Ti$_2$Pt$_2$GaBi (I$\bar{4}$2d)
functional: DFT-r2SCAN
effective mass of electrons in the (001) plane: 0.75 m0
electron m* (∥ c): 2.8 m0

Fe$_2$TiV$_3$(PO$_4$)$_6$ (P1)
functional: r2SCAN+U
effective electron mass at 4° to the c direction: 28 m0

CaPtGeO$_6$ (P$\bar{3}$1c)
functional: DFT-r2SCAN
effective mass of electrons in the (001) plane: 5.4 m0

Ca$_3$Ce$_2$ZrN$_6$ (C2/m)
functional: DFT-r2SCAN
electron effective mass in a direction tilted 4 degrees from the perpendicular to the ab plane: 3.3 m0
m$_e$*[010]: 9.0 m0
effective mass of electrons at an angle of 4° to the crystallographic a axis: 9.1 m0

InRhBr6 (C2)
functional: r2SCAN+rVV10
electron effective mass m$_e$* at 7° to [101]: 0.95 m0
m$_e$*[010]: 3.4 m0
electron effective mass m$_e$* at 6° to [10$\bar{1}$]: 11 m0

CuCo$_2$(AsO$_4$)$_2$ (P$\bar{1}$)
functional: r2SCAN+U
electron effective mass m$_e$* at 9° to [110]: 2.8 m0
electron effective mass m$_e$* at 12° to [1$\bar{1}$0]: 11 m0

Rb$_2$MnHf$_2$Se$_6$ (C2/m)
functional: r2SCAN+rVV10
electron effective mass along a: 0.51 m0
m$_e$*[010]: 0.79 m0
out-of-plane (⊥ ab) electron effective mass m*: 2.8 m0

Sr$_2$InGaS$_5$ (Cmc2$_1$)
functional: DFT-r2SCAN
electron effective mass along a: 0.20 m0
electron m* (∥ c): 0.91 m0
m$_e$*[010]: 1.9 m0

Ca$_2$MnO$_3$ (I4/mmm)
functional: r2SCAN+U
effective mass of electrons in the (001) plane: 0.41 m0
electron m* (∥ c): 0.44 m0

LiTlThS$_3$ (Cmcm)
functional: r2SCAN+rVV10
electron effective mass along a: 0.91 m0
m$_e$*[010]: 1.3 m0
electron m* (∥ c): 1.9 m0

MoBr6 (R-3)
functional: r2SCAN+rVV10
effective mass of electrons in the (001) plane: 0.76 m0
electron m* (∥ c): 1.1 m0

Cs$_2$Hg$_2$Te$_2$S (C2/m)
functional: r2SCAN+rVV10
m$_e$*[010]: 0.17 m0
conduction-band effective mass 14° off the bc-plane normal: 0.36 m0
effective electron mass at 14° to the c direction: 2.9 m0

Pb$_3$UO$_6$ (Pnma)
functional: DFT-r2SCAN
m$_e$*[010]: 7.3 m0
electron m* (∥ c): 13 m0
electron effective mass along a: 28 m0

Sc2S3 (Pnma)
functional: DFT-r2SCAN
electron m* (∥ c): 0.89 m0
m$_e$*[010]: 1.1 m0
electron effective mass along a: 1.9 m0

C$_{22}$H$_{12}$F$_8$N$_6$NiO$_2$ (P$\bar{1}$)
functional: r2SCAN+rVV10
electron effective mass m$_e$* at 14° to [1$\bar{1}$0]: 5.6 m0
electron effective mass m$_e$* at 16° to [110]: 24 m0
electron effective mass in a direction tilted 13 degrees from the perpendicular to the ab plane: 41 m0

C$_{16}$H$_{14}$O$_7$ (P$\bar{1}$)
functional: r2SCAN+rVV10
effective mass of electrons at an angle of 6° to the crystallographic a axis: 10 m0

orthorhombic LiCuVO$_4$
functional: DFT-r2SCAN
electron effective mass along a: 3.7 m0

TlFe$_2$PdBr$_8$ (Cm)
functional: r2SCAN+U+rVV10
m$_e$*[010]: 0.83 m0
effective electron mass at 4° to the c direction: 3.8 m0
conduction-band effective mass 4° off the bc-plane normal: 31 m0

Ca$_2$CeZrP$_4$ (P2/m)
functional: DFT-r2SCAN
m$_e$*[010]: 0.18 m0
electron effective mass m$_e$* at 3° to [101]: 0.24 m0
electron effective mass m$_e$* at 4° to [10$\bar{1}$]: 1.2 m0

Rb$_2$ThCl$_4$F$_2$ (C2/m)
functional: r2SCAN+rVV10
m$_e$*[010]: 8.1 m0
effective mass of electrons in the [10$\bar{1}$] direction: 12 m0
electron effective mass in a direction tilted 23 degrees from the perpendicular to the ab plane: 18 m0

LiSm2OsO6 (P21/c)
functional: DFT-r2SCAN
electron effective mass m$_e$* at 21° to [101]: 2.5 m0
m$_e$*[010]: 4.4 m0
electron effective mass m$_e$* at 14° to [10$\bar{1}$]: 5.9 m0

BaAg$_2$SiTeS$_3$ (Cm)
functional: r2SCAN+rVV10
m$_e$*[010]: 0.20 m0
electron effective mass in a direction tilted 10 degrees from the perpendicular to the ab plane: 0.22 m0
effective mass of electrons at an angle of 10° to the crystallographic a axis: 0.34 m0

SbCl$_5$ (P6$_3$/mmc)
functional: r2SCAN+rVV10
effective mass of electrons in the (001) plane: 0.48 m0
electron m* (∥ c): 0.43 m0

La$_3$YSe$_6$ (R$\bar{3}$)
functional: r2SCAN+rVV10
effective mass of electrons in the (001) plane: 3.3 m0
electron m* (∥ c): 2.2 m0